Calculations on In on Hf's site next to S on O's site in monoclinic HfO2 (P21/c) (charge 0, spin 1/2, on the O site with 3 Hf at a mean 2.08 Å, about C1 symmetry, nucleus: Hf with 6 O at 2.07 to 2.19 Å and 1 S at 2.46 Å, 2.46 Å from the atom with the most spin) with HSE (remark: this charge is never the stable one; the isotropic part lacks core polarization) yield a principal ¹⁷⁷Hf hyperfine value (smallest in size) of -11.7 MHz, a principal ¹⁷⁷Hf hyperfine value (middle in size) of -12.1 MHz and a principal ¹⁷⁷Hf hyperfine value (largest in size) of -13.7 MHz.
Calculations on C on O's site next to Y on Zr's site in HfZrO4 (Pc) (polar orthorhombic phase, Hf and Zr in alternate (001) planes, charge +2, spin 1/2, on the O site with 2 Hf and 2 Zr at a mean 2.19 Å, about C1 symmetry, nucleus: Hf with 6 O at 2.02 to 2.30 Å and 1 C at 2.26 Å, 2.26 Å from the atom with the most spin) with HSE (remark: the isotropic part lacks core polarization) yield a principal ¹⁷⁷Hf hyperfine value (smallest in size) of 31.8 MHz, a principal ¹⁷⁷Hf hyperfine value (middle in size) of 34.4 MHz and a principal ¹⁷⁷Hf hyperfine value (largest in size) of 65.9 MHz.